Crystal  System  Theory  Remark  Shift on doping of the fourth-lowest level into which the valence band edge splits (minority spin) [eV]  Spectral weight of the fourth-lowest level into which the valence band edge splits (minority spin) [%]
HfS2 (P-3m1) with P on 1.04% of the S sites (3.1×10²⁰ cm⁻³)  bulk layered crystal, periodic array of neutral dopants, at the undoped r2SCAN+rVV10 lattice, no spin-orbit coupling  TASK on r²SCAN+rVV10 geometries  not checked against measurements  0.636  13